Q: What does r2SCAN+rVV10//rev-vdW-DF2 give for the reaction Rh(C2H4)2* → Rh(C2H4)* + C2H4* on Al/Rh-terminated RhAl(110) precovered with 5.9 AlCl per nm² (1.01 nm² cell) (remark: the same calculation in rev-vdW-DF2 missed its lab check on clean surfaces' barriers; the barrier may be too high, as the path starts above the reactants' lowest state; the layer rearranges into a higher form than its reference, and a lower one may exist; the barrier may be too low, as DFT didn't follow the whole path)?
A: The forward activation barrier from the adsorbed reactant is 2.82 eV and the transition-state destabilization relative to the clean surface, both energies referenced to the gas (positive = less stable) is 1.35 eV.

Q: What does ωB97M-V//ωB97X-D3(BJ) give for the gas-phase dissociation NbCl5(NMe3)⁺ (in loosely held pieces) → NbCl5 + NMe3⁺ (remark: not checked against measurements)?
A: The dissociation energy at 0 K is 0.42 eV.